[HSE06] Rb2Zn(N3)4 in Pca21: calculated energy band gap = 5.3 eV